DFT results

## TaFeGe (space group #186), (11-20) slab, 6.1-Å-thick slab
PBEsol+DMFT results
largest screened d-shell local moment in the paramagnetic phase: 2.008 μB
max. d-shell μ_inst: 2.441 μB

## GeSeTe (space group #156)
rev-vdW-DF2 results
volume: 25.0 Å³/atom

## ScPd4Au5 (space group #2), (001) slab, 12.1-Å-thick slab
GGA-PBEsol results
surface energy γ: 1.51 J m-2

## Zn7S6Se (space group R3m), neutral S vacancy (site 2 of 6), 42-atom cell, from the pure elements
HSE results
defect formation energy: 4.03 eV

## Co3Zn (space group #166), (10-10) slab, 4.3-Å-thick slab
PET-OMat-S (machine-learned potential) results
surface energy γ: 1.88 J m-2

## Mg6IrPd2 (space group #164), (0001) slab, 8.5-Å-thick slab
SCAN+rVV10 results
vacuum work function: 3.16 eV

## LiSrP (space group P63/mmc)
HSE results
calculated direct band gap: 2.160 eV

## Pt3Cu16Au2Zn3 (space group #1), close dopant pair
rev-vdW-DF2 results
remark: doubtful: it includes the strain energy of another functional's geometry
E_int of the pair (< 0 for attraction): 0.043 eV